Simulation summary

Crystal	Space group	System	Method	Remark	Result
RuH$_2$* + H* → RuH* + H$_2$* on RuAl(110) (Al/Ru termination)	-	-	harmonic transition-state theory on optB88-vdW//rev-vdW-DF2	the same calculation in rev-vdW-DF2 missed its lab check on barriers; probably too high; only an estimate, as no saddle converged	log₁₀(k$_1$/s⁻¹), forward step, per site with θ = 1 for each adsorbed reactant, T = 200 °C 0.6; log₁₀(k$_1$/s⁻¹), forward step, per site with θ = 1 for each adsorbed reactant, T = 300 °C 3.4; log₁₀(k$_1$/s⁻¹), forward step, per site with θ = 1 for each adsorbed reactant, T = 400 °C 5.4; log10(k$_{rev}$/s⁻¹) at 300 °C, per site at unit coverages 5.6
Mn at the Σ19 (331)[1$\bar{1}$0] symmetric-tilt GB of fcc Cu	-	substitutional at Cu site, 3.59 solute atoms/nm²	DFT-LDA	-	magnetic moment of the Mn solute 3.22 μB
β-Si3N4(0001) with 6.0 NH2 and 6.0 NH per nm²	-	etch step (*N)2(*NH)SiF + HF(g) + NH3(g) → (*N)(*NH)SiF2 + *NH + NH3(g) (HF breaking the Si-N back bond (to *N), with NH3 as the proton's relay), 1.50 nm² cell	RPBE//r²SCAN+rVV10	r2SCAN+rVV10 missed its lab check on barriers; a better way to the gas may need less; a higher saddle may lie on the way; the saddle covers only a later part of the step	max_(i<j) (E$_j$ − E$_i$) along the reaction path, including desorption 1.39 eV
reaction Ti(CH3)2(NH3)Cp2* → Ti(CH3)(NH3)Cp2* + CH3* on N/Ti-terminated TiN(100)	-	-	harmonic transition-state theory on r²SCAN+rVV10//rev-vdW-DF2	the same calculation in rev-vdW-DF2 missed its lab check on barriers	log10(k$_f$/s⁻¹) at 200 °C 8.9; log10(k$_f$/s⁻¹) at 300 °C 9.7; log10(k$_f$/s⁻¹) at 400 °C 10.3; log10(k$_{rev}$/s⁻¹) at 300 °C, per site at unit coverages 6.1
zinc-blende gallium phosphide	-	silicon-oxygen pair (Si$_{\mathrm{Ga}}$–O$_{\mathrm{P}}$), charge +1, spin 1/2, about Cs symmetry, nucleus: P with 4 Ga at 2.33 to 2.38 Å, 2.33 Å from the atom with the most spin, mean of 2 alike	r²SCAN on HSE06 geometries	this charge is never the stable one	Voronoi atomic spin population ρ 0.034 electrons
HfZrO4	Pc	vacancy of O next to a vacancy of O, on the O site with 2 Hf + 1 Zr neighbours at a mean 2.11 Å and the O site with 2 Hf + 2 Zr neighbours at a mean 2.19 Å, net spin 1 μB at charge +3 and 0 μB at charge +2, in a metastable form at charge +3	HISS	one charge is never the lowest (negative U); the pair isn't bound at some charges; from an extrapolated curve; such barriers missed their lab check, and real ones can be far lower	classical electron capture barrier at charge +3 from the configuration coordinate diagram 0.45 eV
baddeleyite-type hafnium oxide	-	sulfur-nitrogen pair (S$_{\mathrm{O}}$–N$_{\mathrm{O}}$), global-minimum configuration found for each charge state	HSE06 hybrid DFT	its two charges lie on unlike sites or axes; not checked against measurements	(+1/-1) charge transition level above the VBM at -1.5% hydrostatic volume change 2.931 eV; (+1/-1) charge transition level above the VBM at +1.5% hydrostatic volume change 2.941 eV; (+1/-1) charge transition level above the VBM at -2% biaxial strain in the (001) plane 3.068 eV; (+1/-1) charge transition level above the VBM at +2% biaxial strain in the (001) plane 2.861 eV; Fermi level above E$_V$ at which the stable charge state changes between +1 and -1, at -1% strain under uniaxial stress along [100] 2.950 eV; Fermi level above E$_V$ at which the stable charge state changes between +1 and -1, at +1% strain under uniaxial stress along [100] 2.915 eV
amorphous multicomponent oxide with In, Ga and Zn cations in a mole ratio of 3:2:1	-	O atom (bonded to 1 In and 2 Ga at 1.89 to 2.14 Å), sample 3, generated by quenching, no defect introduced	r²SCAN with semicore states	such values missed their lab check; a learned potential made the glass	nuclear quadrupole coupling constant C_Q of ¹⁷O 4.28 MHz
diffusion of the interstitial C along the coincidence interface of Al3Sc(111) with Ru(0001)	-	3:13 surface unit cells, twist angle 16.1°, in-plane strain in Ru of 2.7% and 2.7%	r2SCAN meta-GGA	this method missed its lab check; an idealized interface	point-defect segregation energy from bulk Al$_3$Sc (negative if exothermic) -0.53 eV
Co (cobalt)	P6$_3$/mmc, No. 194	cleavage along a (0001) plane decorated with O interstitials, O areal density 4.78 nm⁻², i.e. 1 per 4 in-plane primitive cells, uncharged cell, interlayer spacing 1.98 Å at the cut	DFT (PBEsol)	-	decohesion energy without relaxation at a separation of 0.25 Å beyond the equilibrium interplanar spacing 0.338 J m-2; decohesion energy without relaxation at a separation of 0.45 Å beyond the equilibrium interplanar spacing 0.845 J m-2; decohesion energy without relaxation at a separation of 0.65 Å beyond the equilibrium interplanar spacing 1.369 J m-2; decohesion energy without relaxation at a separation of 0.9 Å beyond the equilibrium interplanar spacing 1.934 J m-2; decohesion energy without relaxation at a separation of 1.4 Å beyond the equilibrium interplanar spacing 2.671 J m-2; decohesion energy without relaxation at a separation of 2.2 Å beyond the equilibrium interplanar spacing 3.131 J m-2
Rh substituting for one Ta atom at a depth of 2.2 Å in Ta(110)	-	-	rev-vdW-DF2	-	h_Rh above the clean-surface top atomic plane -2.29 Å; Rh displacement from the ideal lattice site 0.05 Å; d$_{min}$(Rh–Ta) 2.74 Å; partial charge on Rh from Bader analysis -1.24 e; max. host atom displacement 0.09 Å
wurtzite zinc oxide	-	vacancy-indium pair (V$_{\mathrm{Zn}}$–In$_{\mathrm{Zn}}$), μ$_{tot}$(q = +1) = 2 μB, μ$_{tot}$(q = 0) = 1 μB	r2SCAN meta-GGA	one charge would lose its carrier to a band; depends on the cell's size; such values missed their lab check	free-to-bound emission linewidth at 0 K (electron capture in charge state +1) 0.29 eV